Computed values

Calculations on GeZr2O6 (Immm) with MACE-MPA-0 (machine-learned potential) yield a lowest q = 0 optical phonon frequency ν_opt (minus sign if imaginary) of -203.0 cm^-1.